DFT results

| Crystal | Symmetry | Functional | Mean electron mass [electron masses] |
|---|---|---|---|
| KAu(SO4)2 | C2/c | r²SCAN | 6.60 |
| F6Mn3O | P1, #1 | r²SCAN+U | 19.00 |
| CaF6Sn | P312, #149 | r²SCAN | 0.74 |
| Ca2N2S | C2/c, #15 | r²SCAN | 1.30 |